Calculations on the (010) surface of Tb2Ni2Sn in Immm (no spin) with r2SCAN yield a surface energy of 1.3 J m⁻². With r2SCAN, we obtain for Mg₂Pt(321) surface in I4/mcm a surface energy of 1.2 J m⁻². Calculations on CaSc₂Te₄(101̄) surface in P2/m with r²SCAN+rVV10 (remark: may be polar) yield a surface energy of 0.6 J m⁻². Calculations on the (210) surface of SrRuO3 in Pnma with r2SCAN yield a surface energy of 1.5 J m⁻².